Computed values

Formula & Symmetry & System & Functional & m$_e$* [mₑ] \\
\hline
tetragonal Cs$_5$AgBr$_4$ & I4/mmm & - & r2SCAN meta-GGA & 0.45 \\
rhombohedral BiSbSeTe$_2$ & R3m & - & rev-vdW-DF2 & 0.10 \\
rhombohedral Te$_2$As$_2$S & R$\bar{3}$m & freestanding sheet, number of layers: 2 & rVV10 & 0.08 \\
trigonal CaAg$_2$Se$_2$ & P$\bar{3}$m1 & - & r2SCAN+D4 & 0.14 \\
monoclinic Sc$_2$Sb$_2$Se$_3$Te$_3$ & Cm & - & vdW-DF3-opt1 & 0.35 \\
trigonal AlPSiS & P3m1 & freestanding sheet, number of layers: 3 & DFT-LDA & 0.74 \\
rhombohedral HfZr$_3$S$_8$ & R$\bar{3}$m & - & rev-vdW-DF2 & 0.45 \\
NaLi3Be4Sb4 & I4mm & - & r2SCAN meta-GGA & 0.32 \\